Crystal & Case & Method & Remark & Result \\
\hline
aqueous-phase ligand exchange [In(HO₂)(H₂O)₅]²⁺ + HO₂⁻ → [In(HO₂)₂(H₂O)₄]⁺ + H₂O & ligand, in any protonation state: peroxide & ωB97M-V/SMD//B3LYP-D4 with 12 explicit outer waters & this method missed its lab check; the method's mean absolute error on like measurements is 1.8 log units; a structure keeps a stray imaginary mode & log10 of the complex formation constant at 25 °C 3.7; standard molar Gibbs energy of reaction at 25 °C -21.2 kJ/mol \\
the aqueous equilibrium [MoF5(H2O)] + F⁻ ⇌ [MoF6]⁻ + H2O & - & PBE0-D3(BJ)/SMD//B3LYP-D4 with no outer waters & the same calculation in ωB97M-V/SMD missed its lab check; the method's mean absolute error on like measurements is 8.8 log units & log10 of the complex formation constant at 25 °C 24.4 \\
reaction [Mn(NH₃)₄(H₂O)₂]²⁺ + NH₃ ⇌ [Mn(NH₃)₅(H₂O)]²⁺ + H₂O in aqueous solution & - & LC-ωPBE-D3(BJ)/SMD//B3LYP-D4 with no outer waters & the same calculation in ωB97M-V/SMD missed its lab check; the method's mean absolute error on like measurements is 8.8 log units & log10 of the complex formation constant at 25 °C 3.0 \\
reaction of [Zn(H₂O)₆]²⁺ with SO₄²⁻ in water to give [Zn(SO₄)(H₂O)₅] and H₂O & ligand, in any protonation state: sulfate & DLPNO-CCSD(T)/CBS//B3LYP-D4 plus ωB97M-V/SMD solvation with no outer waters & the same calculation in ωB97M-V/SMD missed its lab check; the method's mean absolute error on like measurements is 9.5 log units & log10 of the complex formation constant at 25 °C 10.3 \\
aqueous-phase ligand exchange [Ni(H₂O)₆]²⁺ + H₃SiO₄⁻ → [Ni(H₃SiO₄)(H₂O)₅]⁺ + H₂O & ligand, in any protonation state: silicate & ωB97M-V/SMD//B3LYP-D4 with no outer waters & this method missed its lab check; the method's mean absolute error on like measurements is 8.1 log units & log10 of the complex formation constant at 25 °C 10.2; standard molar Gibbs energy of reaction at 25 °C -58.1 kJ/mol \\
reaction of [Pd(H₂O)₄]²⁺ with C₂H₈N₂ in water to give [Pd(C₂H₈N₂)(H₂O)₂]²⁺ and 2 H₂O & ligand, in any protonation state: ethylenediamine & r²SCAN-D4/SMD//B3LYP-D4 with no outer waters & the same calculation in ωB97M-V/SMD missed its lab check; the method's mean absolute error on like measurements is 8.8 log units & log10 of the complex formation constant at 25 °C 33.4 \\
the aqueous equilibrium [Al(H2O)6]³⁺ + CO3²⁻ ⇌ [Al(HCO3)(OH)(H2O)4]⁺ + H2O & ligand, in any protonation state: carbonate & LC-ωPBE-D3(BJ)/SMD//B3LYP-D4 with no outer waters & the same calculation in ωB97M-V/SMD missed its lab check; the method's mean absolute error on like measurements is 8.8 log units & log10 of the complex formation constant at 25 °C 28.9 \\
the aqueous equilibrium [In(H2O)6]³⁺ + C7H5O2⁻ ⇌ [In(C7H5O2)(H2O)5]²⁺ + H2O & ligand, in any protonation state: benzoate & ωB97M-V/C-PCM//B3LYP-D4 with no outer waters & the same calculation in ωB97M-V/SMD missed its lab check & log10 of the complex formation constant at 25 °C 20.4 \\
reaction [Co(H₂O)₆]²⁺ + C₂H₃N ⇌ [Co(C₂H₃N)(H₂O)₅]²⁺ + H₂O in aqueous solution & ligand, in any protonation state: acetonitrile & r²SCAN-D4/SMD//B3LYP-D4 with no outer waters & the same calculation in ωB97M-V/SMD missed its lab check; the method's mean absolute error on like measurements is 8.8 log units & log10 of the complex formation constant at 25 °C 0.3 \\
reaction of [Cu(H₂O)₆]²⁺ with NH₃ in water to give [Cu(NH₃)(H₂O)₄]²⁺ and 2 H₂O & - & ωB97M-V/SMD//B3LYP-D4 with no outer waters & this method missed its lab check; the method's mean absolute error on like measurements is 8.1 log units & log10 of the complex formation constant at 25 °C 7.4; standard molar Gibbs energy of reaction at 25 °C -42.1 kJ/mol \\
the aqueous equilibrium [ZnF3(H2O)2]⁻ + F⁻ ⇌ [ZnF4]²⁻ + 2 H2O & - & PBE0-D3(BJ)/SMD//B3LYP-D4 with no outer waters & the same calculation in ωB97M-V/SMD missed its lab check; the method's mean absolute error on like measurements is 8.8 log units & log10 of the complex formation constant at 25 °C 11.9 \\
the aqueous equilibrium [PbF2(H2O)] + F⁻ ⇌ [PbF3]⁻ + H2O & - & ωB97M-V/C-PCM//B3LYP-D4 with no outer waters & the same calculation in ωB97M-V/SMD missed its lab check & log10 of the complex formation constant at 25 °C 14.8 \\
ligand substitution [In(H₂O)₆]³⁺ + C₃H₅O₃⁻ → [In(C₃H₅O₃)(H₂O)₄]²⁺ + 2 H₂O in water & ligand, in any protonation state: L-lactate & ωB97M-V/C-PCM//B3LYP-D4 with no outer waters & the same calculation in ωB97M-V/SMD missed its lab check & log10 of the complex formation constant at 25 °C 15.4 \\
the aqueous equilibrium [In(H2O)6]³⁺ + C4H5NO4²⁻ ⇌ [In(C4H5NO4)(H2O)4]⁺ + 2 H2O & ligand, in any protonation state: iminodiacetate & DLPNO-CCSD(T)/CBS//B3LYP-D4 plus ωB97M-V/SMD solvation with no outer waters & the same calculation in ωB97M-V/SMD missed its lab check; the method's mean absolute error on like measurements is 9.5 log units & log10 of the complex formation constant at 25 °C 30.9 \\
reaction [Zn(C₃H₄N₂)(H₂O)₅]²⁺ + C₃H₄N₂ ⇌ [Zn(C₃H₄N₂)₂(H₂O)₄]²⁺ + H₂O in aqueous solution & ligand, in any protonation state: pyrazole & PBE0-D3(BJ)/SMD//B3LYP-D4 with no outer waters & the same calculation in ωB97M-V/SMD missed its lab check; the method's mean absolute error on like measurements is 8.8 log units & log10 of the complex formation constant at 25 °C 1.9 \\
the aqueous equilibrium [Cd(H2O)7]²⁺ + C2H7NO ⇌ [Cd(C2H7NO)(H2O)4]²⁺ + 3 H2O & ligand, in any protonation state: ethanolamine & ωB97M-V/SMD//B3LYP-D4 with no outer waters & this method missed its lab check; the method's mean absolute error on like measurements is 8.1 log units & log10 of the complex formation constant at 25 °C 7.1; standard molar Gibbs energy of reaction at 25 °C -40.5 kJ/mol \\
reaction of [Cu(H₂O)₄]⁺ with C₇H₅N₂⁻ in water yielding dissolved [Cu(C₇H₆N₂)(OH)] plus 3 H₂O & ligand, in any protonation state: benzimidazole & ωB97M-V/C-PCM//B3LYP-D4 with no outer waters & the same calculation in ωB97M-V/SMD missed its lab check & log10 of the complex formation constant at 25 °C 16.2 \\
the aqueous equilibrium [ScF(H2O)5]²⁺ + F⁻ ⇌ [ScF2(H2O)4]⁺ + H2O & - & ωB97M-V/SMD//B3LYP-D4 with 12 explicit outer waters & this method missed its lab check; the method's mean absolute error on like measurements is 1.8 log units & log10 of the complex formation constant at 25 °C 9.1; standard molar Gibbs energy of reaction at 25 °C -51.8 kJ/mol \\
HPO₄²⁻ binding to [Ga(H₂O)₆]³⁺ in water to give [Ga(H₂PO₄)(OH)(H₂O)₄]⁺ with release of H₂O & ligand, in any protonation state: phosphate & r²SCAN-D4/SMD//B3LYP-D4 with 12 explicit outer waters & the same calculation in ωB97M-V/SMD missed its lab check; the method's mean absolute error on like measurements is 1.9 log units & log10 of the complex formation constant at 25 °C 2.7 \\
aqueous equilibrium [Cu(H2O)4]⁺ + C10H12N2O8⁴⁻ ⇌ [Cu(C10H12N2O8)(H2O)]³⁻ + 3 H2O & ligand, in any protonation state: ethylenediaminetetraacetate & PBE0-D3(BJ)/SMD//B3LYP-D4 with no outer waters & the same calculation in ωB97M-V/SMD missed its lab check; the method's mean absolute error on like measurements is 8.8 log units & log10 of the complex formation constant at 25 °C 23.7 \\
reaction of [Ni(H₂O)₆]²⁺ with C₆H₁₅NO₃ in water to give [Ni(C₆H₁₅NO₃)(H₂O)₂]²⁺ and 4 H₂O & ligand, in any protonation state: triethanolamine & r²SCAN-D4/SMD//B3LYP-D4 with no outer waters & the same calculation in ωB97M-V/SMD missed its lab check; the method's mean absolute error on like measurements is 8.8 log units & log10 of the complex formation constant at 25 °C 10.8 \\
aqueous equilibrium [Bi(NH3)3(H2O)3]³⁺ + NH3 + H2O ⇌ [Bi(NH3)4(H2O)4]³⁺ & - & DLPNO-CCSD(T)/CBS//B3LYP-D4 plus ωB97M-V/SMD solvation with no outer waters & the same calculation in ωB97M-V/SMD missed its lab check; the method's mean absolute error on like measurements is 9.5 log units & log10 of the complex formation constant at 25 °C 1.4 \\
reaction between neutral C₂H₇NO and the [Ag(H₂O)₄]⁺ cation in water that yields [Ag(C₂H₇NO)(H₂O)]⁺ and releases 3 H₂O & ligand, in any protonation state: ethanolamine & PBE0-D3(BJ)/SMD//B3LYP-D4 with 12 explicit outer waters & the same calculation in ωB97M-V/SMD missed its lab check; the method's mean absolute error on like measurements is 2.2 log units & log10 of the complex formation constant at 25 °C 4.2 \\
ligand exchange reaction [SnCl₃(H₂O)₃]⁺ + Cl⁻ → [SnCl₄(H₂O)₂] + H₂O in water & - & PBE0-D3(BJ)/SMD//B3LYP-D4 with 12 explicit outer waters & the same calculation in ωB97M-V/SMD missed its lab check; the method's mean absolute error on like measurements is 2.2 log units & log10 of the complex formation constant at 25 °C 0.6 \\
aqueous ligand exchange [Ce(H₂O)₈]³⁺ + C₆H₄O₂²⁻ → [Ce(C₆H₄O₂)(H₂O)₆]⁺ + 2 H₂O & ligand, in any protonation state: catecholate & PBE0-D3(BJ)/SMD//B3LYP-D4 with 12 explicit outer waters & the same calculation in ωB97M-V/SMD missed its lab check; the method's mean absolute error on like measurements is 2.2 log units & log10 of the complex formation constant at 25 °C 14.4 \\
reaction [Ni(H₂O)₆]²⁺ + C₂H₆O₇P₂²⁻ ⇌ [Ni(C₂H₆O₇P₂)(H₂O)₄] + 2 H₂O in aqueous solution & ligand, in any protonation state: 1-hydroxyethane-1,1-diphosphonate & PBE0-D3(BJ)/SMD//B3LYP-D4 with no outer waters & the same calculation in ωB97M-V/SMD missed its lab check; the method's mean absolute error on like measurements is 8.8 log units & log10 of the complex formation constant at 25 °C 16.2 \\
reaction of [Cu(H₂O)₄]⁺ with C₃H₆NO₂⁻ in water yielding dissolved [Cu(C₃H₆NO₂)(H₂O)] plus 3 H₂O & ligand, in any protonation state: β-alaninate & PBE0-D3(BJ)/SMD//B3LYP-D4 with no outer waters & the same calculation in ωB97M-V/SMD missed its lab check; the method's mean absolute error on like measurements is 8.8 log units & log10 of the complex formation constant at 25 °C 12.4 \\
[Ni(H₂O)₆]²⁺ + C₃H₆NO₃⁻ = [Ni(C₃H₆NO₃)(H₂O)₄]⁺ + 2 H₂O (aqueous) & ligand, in any protonation state: L-serinate & PBE0-D3(BJ)/SMD//B3LYP-D4 with no outer waters & the same calculation in ωB97M-V/SMD missed its lab check; the method's mean absolute error on like measurements is 8.8 log units & log10 of the complex formation constant at 25 °C 15.2 \\
SO₄²⁻ binding to [Au(H₂O)₄]³⁺ in water to give [Au(HSO₄)(OH)(H₂O)₂]⁺ with release of H₂O & ligand, in any protonation state: sulfate & ωB97M-V/C-PCM//B3LYP-D4 with no outer waters & the same calculation in ωB97M-V/SMD missed its lab check & log10 of the complex formation constant at 25 °C 50.5 \\
the aqueous equilibrium [Ce(H2O)9]⁴⁺ + C3H2O4²⁻ ⇌ [Ce(C3H3O4)(OH)(H2O)6]²⁺ + 2 H2O & ligand, in any protonation state: malonate & LC-ωPBE-D3(BJ)/SMD//B3LYP-D4 with no outer waters & the same calculation in ωB97M-V/SMD missed its lab check; the method's mean absolute error on like measurements is 8.8 log units & log10 of the complex formation constant at 25 °C 30.3 \\
aqueous-phase ligand exchange [Cu(C₆H₄O₂)(H₂O)₂] + C₆H₄O₂²⁻ → [Cu(C₆H₄O₂)₂]²⁻ + 2 H₂O & ligand, in any protonation state: catecholate & ωB97M-V/SMD//B3LYP-D4 with 12 explicit outer waters & this method missed its lab check; the method's mean absolute error on like measurements is 1.8 log units; a ligand is largely a radical, so the oxidation state is only formal & log10 of the complex formation constant at 25 °C 16.9; standard molar Gibbs energy of reaction at 25 °C -96.5 kJ/mol \\
the aqueous equilibrium [Ru(C2O4)(H2O)4]⁺ + C2O4²⁻ ⇌ [Ru(C2O4)2(H2O)2]⁻ + 2 H2O & ligand, in any protonation state: oxalate & r²SCAN-D4/SMD//B3LYP-D4 with no outer waters & the same calculation in ωB97M-V/SMD missed its lab check; the method's mean absolute error on like measurements is 8.8 log units & log10 of the complex formation constant at 25 °C 21.7 \\